{"compound": "Mg2Sc2Au3Zn", "space_group": "P-4m2", "method": "LDA", "electronic density of states near the Fermi level (within about 0.4 eV) [states/eV per atom]": 0.511}
{"compound": "VTaSi", "space_group": "P-62m, hexagonal", "method": "optB88-vdW", "electronic density of states near the Fermi level (within about 0.4 eV) [states/eV per atom]": 0.845, "spin polarization ratio near the Fermi energy [%]": -10.48, "maximum atom-resolved spin moment [Bohr magnetons]": 0.697}
{"compound": "PdCoCaGe2", "space_group": "I-4m2, tetragonal", "method": "HSE", "electronic density of states near the Fermi level (within about 0.4 eV) [states/eV per atom]": 0.344, "spin polarization ratio near the Fermi energy [%]": 1.55, "maximum atom-resolved spin moment [Bohr magnetons]": 1.871}
{"compound": "La2Zn3MnGe4", "space_group": "P-4m2", "system": "neutral H interstitial, 30-atom cell", "method": "r²SCAN+rVV10", "electronic density of states near the Fermi level (within about 0.4 eV) [states/eV per atom]": 0.322, "spin polarization ratio near the Fermi energy [%]": -32.81, "net spin magnetisation per cell [Bohr magnetons]": 10.83, "maximum atom-resolved spin moment [Bohr magnetons]": 3.811}